Within transition-state theory on ωB97M-V//r²SCAN+rVV10, tetrakis(dimethylamido)hafnium adsorbed on a full inhibitor layer of CF3C2H4SH (bound by CF3C2H4SH + OH* → C3H4SF3* + H2O; 3.3 per nm²) on a-HfO₂ (6.7 OH/nm²) (in-plane cell area 1.19 nm²) (remark: not checked against measurements; one patch of a glass that a learned potential made; with estimated vibrations) is found to have an Arrhenius activation energy Ea,des for desorption of the intact molecule, T = 250 °C of 0.78 eV, a log10 of the molecular desorption rate constant in s⁻¹ at 150 °C of 9.8, a log10 of the molecular desorption rate constant in s⁻¹ at 250 °C of 11.6 and a log10 of the molecular desorption rate constant in s⁻¹ at 350 °C of 12.8.